Crystal & Space group & Functional & Remark & Net magnetic moment [μB per atom] \\
\hline
Fe₁₂P₇Zr₂ & P-6, hexagonal & r2SCAN meta-GGA & the magnetic order is undecided & 0.00 \\